Calculated properties

- monoclinic hafnium oxide, Si-Ti pair (Si_Hf–Ti_Hf), in its lowest form at each charge: r²SCAN (remark: the supercell may bias an open shell's anisotropy; not checked against measurements) slope of the formation energy with tensile biaxial strain in the (001) plane (charge -1, Fermi level at the valence band top) 156 meV/%, slope of the formation energy with tensile strain under uniaxial stress along [100] (charge -1, Fermi level at the valence band top) 1 meV/%
- sapphire (alumina), Zn-H pair (Zn_Al–H_i), in its lowest form at each charge: DD-r²SCAN (remark: the supercell may bias an open shell's anisotropy; not checked against measurements) slope of the formation energy with tensile biaxial strain in the (001) plane (charge +2, Fermi level at the valence band top) -146 meV/%, slope of the formation energy with tensile strain under uniaxial stress along [100] (charge +2, Fermi level at the valence band top, minimum over orientations) -65 meV/%, slope of the formation energy with tensile strain under uniaxial stress along [100] (charge +2, Fermi level at the valence band top, maximum over orientations) -45 meV/%
- zircon (ZrSiO4), Al-N pair (Al_Si–N_O), in its lowest form at each charge: DD-r²SCAN (remark: the supercell may bias an open shell's anisotropy; not checked against measurements) slope of the formation energy with tensile biaxial strain in the (001) plane (charge +3, Fermi level at the valence band top) -207 meV/%, slope of the formation energy with tensile strain under uniaxial stress along [100] (charge +3, Fermi level at the valence band top, minimum over orientations) -118 meV/%, slope of the formation energy with tensile strain under uniaxial stress along [100] (charge +3, Fermi level at the valence band top, maximum over orientations) -79 meV/%